DFT results

## O at an interstitial site in amorphous In-Ga oxide (In:Ga = 1:1 at. ratio), where, in charge state 0, a peroxide bond joins an O lying 2.00 Å from Ga and 2.16 Å from In to an O lying 2.22, 2.34 and 2.53 Å from three In atoms
HISS results
remark: a learned potential made the glass; not checked against measurements, and a related check on crystals missed; a single hole may be bound too weakly; one site in one model
transition level below conduction band (0/-1): 1.13 eV
transition level below conduction band (-1/-2): 1.84 eV
transition level above valence band (0/-1): 2.59 eV
transition level above valence band (-1/-2): 1.88 eV

## amorphous multicomponent oxide with In, Ga and Zn cations in a mole ratio of 10:1:1, O atom (bonded to 3 In and 1 Zn; 3.31 Å from the defect) at an O vacancy (charge +2; the missing O was bonded to 4 In; nearest metals In at 2.1 Å, In at 2.4 Å, In at 2.6 Å, In at 2.6 Å and Zn at 3.4 Å)
r2SCAN results
remark: such values missed their lab check; a learned potential made the glass
quadrupole coupling C_Q of ¹⁷O: 2.13 MHz
field-gradient asymmetry η: 0.56